Computed values

## amorphous InGaZnO4 of low density (5.24 g/cm³), Zn atom (bonded to 4 O; 3.43 Å from the defect) at interstitial H (charge +1; as a hydroxyl; nearest metals Ga at 2.4 Å, In at 2.6 Å, Zn at 3.2 Å, Zn at 3.4 Å and Ga at 3.8 Å)
r²SCAN results
remark: not checked against measurements; a learned potential made the glass; the structure isn't a minimum in HSE06; without the cell's charged background, about 0.2 eV higher per unit of positive charge; with the core hole its sign may differ
initial-state Zn 1s binding-energy shift (relative to its element's mean in the defect-free film): -0.13 eV
initial-state Zn 1s binding-energy shift (relative to the same atom without the defect): 0.13 eV